First-principles data

Formula & Symmetry & Theory & Remark & Energy of mixing from CsAlTe2 and KAlTe2 in the C2/c structure [meV/atom] \\
\hline
CsKAl$_{2}$Te$_{4}$ & C2 & MS2 & doubtful: it includes the strain energy of another functional's geometry & 16.41 \\